Ta4Fe4BiSb3 (P-43m) | LDA (remark: doubtful: it includes the strain energy of another functional's geometry) | mixing energy relative to TaFeSb and TaFeBi in the F-43m structure 3.909 meV per atom